With r2SCAN, we obtain for melt-quenched amorphous Al-Sr-Si-O (cation ratio Al:Sr:Si = 54:29:17) (remark: a learned potential made the glass) a computed band gap including tail states of 4.097 eV.
With HSE06, we obtain for melt-quenched amorphous Si28.2Y5.8Al4.6O39.9N21.5 (remark: a learned potential made the glass) a computed band gap including tail states of 4.550 eV.